crystal & system & functional & remark & zero-point energy correction to the reaction energy to the separated products [eV] \\
\hline
H-terminated Ge(001)-(2×1) except at the reaction site & reaction SnH3* + H* → SnH2* + H2(g) (elimination from an adsorbed fragment; the group's H leaves with the other site's H) at the two atoms of one dimer (Ge-SnH3 and Ge-H), in-plane supercell area 2.56 nm² & r2SCAN+rVV10 & the path's product lies well above the lowest & -0.14 \\